DFT results

Formula, Space group, Functional, Remark, Result
"BiSc0.5Al0.5O3/LaSc0.25Al0.75O3 heterostructure, coherently strained to (001)-oriented SrTiO3", -, a dielectric-dependent hybrid + SOC, -, valence-band edge of BiSc0.5Al0.5O3 above that of LaSc0.25Al0.75O3 1.08 eV; computed energy gap of BiSc0.5Al0.5O3 3.16 eV; computed energy gap of LaSc0.25Al0.75O3 6.11 eV
rhombohedral calcium uranate (01-12) covered by cubic platinum(111), -, r2SCAN+rVV10, this method failed a lab check: work of separation, W_sep 1.25 J/m^2
trigonal tellurium(10-10) with a hexagonal dihafnium sulfide (0001) overlayer, -, r2SCAN+rVV10 with HSE06 band edges, this method failed a lab check: a barrier's change between two metals on one substrate, barrier height ΦBn 0.507 eV; barrier height ΦBp -0.0952 eV
1L zirconium triselenide on a molybdenum(110) electrode, -, r2SCAN+rVV10, the sheet didn't stay whole, ideal work of separation (unrelaxed) 2.38 J/m^2; height of the monolayer above the substrate surface 2.31 angstrom; contact work function 4.73 eV; change in vacuum level upon adsorption of the 2D material 0.192 eV
CH/hafnium trisulfide bilayer, -, r2SCAN+rVV10, "unreliable, as it has next to no gap", binding energy Eb 14.9 meV Å⁻²; vdW gap width 2.76 angstrom; interfacial dipole step ΔV -0.0366 eV
Zr6N5, "C2/m, no. 12", DFT (r2SCAN), -, shear elastic modulus 124 GPa; Young's modulus 315 GPa
hexagonal tungsten disulfide (0001) with an orthorhombic Ti3B4(001) overlayer, -, r2SCAN+rVV10 with HSE06 band edges, this method failed a lab check: a barrier's change between two metals on one substrate, barrier height ΦBn 0.474 eV; barrier height ΦBp 1.03 eV
"tetragonal Mg2NF(100) covered by cubic HoRh(111), coincidence cell 2", -, r2SCAN+rVV10, this method failed a lab check: work of separation, W_sep 1.55 J/m^2